Computed values

compound; symmetry; method; distance to the next valence band [eV]
Ac1 Bi2 K3 S6; C2/m; r2SCAN+rVV10; 0.06
K2 O4 Tb1 Tm1; P2/m; r2SCAN meta-GGA; 0.00
Cs1 S3 Sn1; P1̄; r2SCAN+rVV10; 0.23
Al2 B28 Sr1; P1; r2SCAN meta-GGA; 0.07
Rb2LaScSe4; P2/m; r2SCAN+rVV10; 0.01
Cl2 In2 O5 Ra3; I4/mmm; r2SCAN meta-GGA; 0.00
As5 Cs2 Ga3 O18; C2/c; r2SCAN meta-GGA; 0.00
Mo2 O8 Sm1 Tl1; P4/nnc; r2SCAN meta-GGA; 0.00
Sr3Tm2UP6; C2/m; r2SCAN+rVV10; 0.00
ordered NaIn₀.₇₅Ga₀.₂₅O₂; R3̄m; r2SCAN meta-GGA; 0.00
HoPtF7; P21/c; r2SCAN meta-GGA; 0.00
B2 Ca1 S4; R3̄; r2SCAN meta-GGA; 0.00
C₁₄H₂₂N₈O₁₂; P1̄; r2SCAN+rVV10; 0.04
Cs2K3AuP2; P63/mmc; r2SCAN+rVV10; 0.04
Cl6 Ge1 Rb2 Sr1; P2₁/c; r2SCAN+rVV10; 0.00
K2 Mg2 O12 S3; P2₁3; r2SCAN meta-GGA; 0.00